First-principles data

amorphous InGaZnO4 (cooled at 270 K/ps), Zn atom (neighbours O at 1.93, 1.94, 1.98 and 2.02 Å; nearest metal In at 2.93 Å; 3.76 Å from the defect) at an O vacancy (charge +2; the missing O was bonded to 2 In and 2 Zn; nearest metals Zn at 1.6 Å, Zn at 1.9 Å, In at 2.5 Å, In at 2.6 Å and Ga at 3.0 Å) / HSE06 ΔSCF on r²SCAN geometries (remark: not checked against measurements; a learned potential made the glass; includes a lasting rearrangement of the glass; without the cell's charged background, about 0.2 eV higher per unit of positive charge) / Zn 2p core-level shift (CLS) from the mean Zn binding energy in the pristine film: -0.33 eV